DFT results

- RbTlTe₂ (#140): HSEsol volume per atom 36.0 Å^3/atom